crystal, symmetry, method, result
B2 K1 O6 Sb1, "Cc, monoclinic", r2SCAN, mean phonon frequency (K) 123 cm-1; mean phonon frequency (Sb) 245 cm-1; mean phonon frequency (B) 912 cm-1; mean phonon frequency (O) 512 cm-1
SrAg2F8, I422, r2SCAN, mean phonon frequency (Ag) 198 cm-1; mean phonon frequency (Sr) 135 cm-1; mean phonon frequency (F) 286 cm-1
Br5 Cs3 Fe1, "I4/mcm, tetragonal", r²SCAN+U+rVV10, mean phonon frequency (Cs) 54 cm-1; mean phonon frequency (Fe) 172 cm-1; mean phonon frequency (Br) 82 cm-1
Au1 F6 Sr1, "P-1, triclinic", r2SCAN, mean phonon frequency (Sr) 105 cm-1; mean phonon frequency (Au) 169 cm-1; mean phonon frequency (F) 292 cm-1
TlInS2, R-3m, r2SCAN, mean phonon frequency (Tl) 41 cm-1; mean phonon frequency (In) 112 cm-1; mean phonon frequency (S) 205 cm-1
Bi1 Mg1 Sb1 Sr2, "Cmc21, orthorhombic", r²SCAN+rVV10, mean phonon frequency (Sr) 102 cm-1; mean phonon frequency (Mg) 209 cm-1; mean phonon frequency (Bi) 70 cm-1; mean phonon frequency (Sb) 101 cm-1
Al1 Sc1 Se3, "Pnma, orthorhombic", r²SCAN+rVV10, mean phonon frequency (Sc) 206 cm-1; mean phonon frequency (Al) 313 cm-1; mean phonon frequency (Se) 145 cm-1
EuAl2S4, Cccm, r2SCAN, mean phonon frequency (Eu) 75 cm-1; mean phonon frequency (Al) 333 cm-1; mean phonon frequency (S) 249 cm-1